{"formula": "Tl2BiSbTe4", "sg": "P-1", "case": "Cd incorporated on the Tl sublattice (Cd_Tl), 1 in every 8 substituted", "xc": "DFT (PBEsol)", "substitution energy [eV]": 0.6}
{"formula": "Sc2Ge2Te5", "sg": "P-3m1", "case": "In incorporated on the Ge sublattice (In_Ge), 1 in every 8 substituted", "xc": "r2SCAN meta-GGA", "remark": "doubtful: it includes the strain energy of another functional's geometry", "substitution energy [eV]": -0.6}
{"formula": "CaZrO3", "sg": "P3m1", "case": "Sc incorporated on the Zr sublattice (Sc_Zr), at a (0001) biaxial strain of +2% (ordered structure's axes), site fraction 1/6", "xc": "SevenNet-0 (machine-learned potential)", "substitution energy [eV]": 0.8}
{"formula": "orthorhombic TiNiSi", "sg": "Pnma", "case": "Al substituting for Si, 1 in 8", "xc": "r2SCAN meta-GGA", "remark": "doubtful: it includes the strain energy of another functional's geometry", "substitution energy [eV]": 1.4}
{"formula": "GeSb2S4", "sg": "R3m", "case": "Sn incorporated on the Sb sublattice (Sn_Sb) (site 1 of 2), 1 in every 8 substituted", "xc": "LAK", "remark": "doubtful: it includes the strain energy of another functional's geometry", "substitution energy [eV]": -0.4}
{"formula": "SiSn", "sg": "Pmma", "case": "Sb substituting for Sn, 1 in 16", "xc": "PW91", "remark": "doubtful: it includes the strain energy of another functional's geometry", "substitution energy [eV]": 0.4}
{"formula": "ZrRuP", "sg": "P31m", "case": "Cu incorporated on the Ru sublattice (Cu_Ru), 1 in every 9 substituted", "xc": "DFT (PBE)", "substitution energy [eV]": 0.8}
{"formula": "ordered CdCl1.5Br0.5", "sg": "P3m1", "case": "S incorporated on the Br sublattice (S_Br), 1 in every 4 substituted", "xc": "PBEsol+D3(BJ)", "remark": "doubtful: it includes the strain energy of another functional's geometry", "substitution energy [eV]": 2.5}
{"formula": "TiS2", "case": "In substituting for Ti in a sheet, 1 in 12", "xc": "DFT (PBE)", "substitution energy [eV]": 3.8}
{"formula": "HfTiSi2C4", "sg": "P3m1", "case": "In incorporated on the Si sublattice (In_Si) (site 1 of 2), 1 in every 8 substituted", "xc": "DFT (PBEsol)", "substitution energy [eV]": 2.8}
{"formula": "InGa5P6", "sg": "P3m1", "case": "Ge incorporated on the Ga sublattice (Ge_Ga) (site 3 of 5), 1 in every 15 substituted", "xc": "r2SCAN meta-GGA", "substitution energy [eV]": 1.8}
{"formula": "ScGeSbTe4", "sg": "R3m", "case": "Hg incorporated on the Sb sublattice (Hg_Sb), 1 in every 4 substituted", "xc": "rVV10", "substitution energy [eV]": 0.1}